DFT results

crystal & theory & remark & adsorption energy (negative values indicate binding) [eV] & formation energy against CH$_{4}$(g), NH$_{3}$(g), H$_{2}$O(g), SiH$_{4}$(g) and H$_{2}$(g) [eV] \\
\hline
SiH3OCH(CH2N(CH3)2)(CH3) adsorbed on Ni(111) & optB88-vdW//rev-vdW-DF2 & the same calculation in rev-vdW-DF2 missed its lab check & -0.93 & 2.80 \\